Simulation summary

DFT-r2SCAN gives Ni₄AlSi₃ [R3, no. 146] a NN Ni–Si separation of 2.31 Å and a NN Ni–Al separation of 2.43 Å.